ZrCl4 adsorbed on the clean RuO2(110) surface, molecular adsorption, coverage 0.85 nm⁻² by rev-vdW-DF2 (remark: partly dissociated, with a bond stretched by over 18%) → shortest Zr_ads–O_surf bond distance 2.10 Å